Task: estimate the GGA-PBEsol result for BaCaLaNbO₆ (I4̄) (remark: doubtful: the cell and its end members may not have kept one structure).
Answer: mixing energy relative to Ba₂LaNbO₆ and Ca₂LaNbO₆ in the I4/m structure -10.88 meV per atom